Simulation summary

The (B_C + Mg_Si) complex in 4H-SiC (4H polytype, charge -2, spin 1/2, on the quasi-cubic site of C and the quasi-cubic site of Si, about C3v symmetry, nucleus: Si with 1 B at 1.89 Å and 3 C at 1.89 to 1.92 Å, 1.89 Å from the atom with the most spin, mean of 3 alike) was studied in DD-PBE0 on HSE06 geometries (remark: the isotropic part lacks core polarization), where its isotropic ²⁹Si hyperfine coupling a equals 26.6 MHz and its axial ²⁹Si hyperfine coupling b (A∥ = a + 2b) equals 1.30 MHz.
Ir_Zn in zinc-blende ZnTe was studied in r2SCAN+rVV10 with HSE06 band edges, where its zero phonon line (hole capture at charge -1) equals 1.35 eV, its relaxation energy (hole capture at charge -1) equals 0.30 eV, its mean phonon energy (hole capture at charge -1) equals 14 meV, its lower bound on the Huang Rhys factor (hole capture at charge -1) equals 22.3, its classical barrier to nonradiative capture (hole capture at charge -1) equals 0.91 eV and its emission width at 300 K (hole capture at charge -1) equals 0.30 eV.
Within rev-vdW-DF2, the band of the C-C stretch of CH bonded to two C and Hf (the higher in wavenumber of 2 such; 2 modes per cell) at the reacting site before the step O-Hf(C5H5)(NMe2)(OH)* + H2O → O-Hf(C5H5)(OH)2* + HNMe2 (earlier: HfCp(NMe2)3 binds at O-H and loses NMe2 as HNMe2, then H2O replaces the grafted group's NMe2 with OH, releasing HNMe2) on Q³ α-cristobalite SiO₂(101) surface (4.9 SiOH nm⁻²) (computational cell 1.6 nm² in area) (remark: such values missed their lab check in r2SCAN+rVV10) is found to have a harmonic wavenumber (intensity-weighted mean) of 1358 cm-1.
Within LAK on r2SCAN geometries, an O atom (bonded to 1 In and 2 Ga; to 2 In and 2 Ga without the defect; 2.32 Å from the defect) at an O vacancy holding two H (charge 0; as two H on metals; the missing O was bonded to 2 In, 1 Ga and 1 Zn; nearest metals Zn at 1.7 Å, Ga at 2.0 Å, In at 2.8 Å, In at 2.8 Å and In at 3.2 Å) in amorphous phase of In-Ga-Zn-O with 3:2:1 cation stoichiometry (remark: such values missed their lab check; a learned potential made the glass; includes a lasting rearrangement of the glass) is found to have a quadrupole coupling C_Q of ¹⁷O of 3.62 MHz.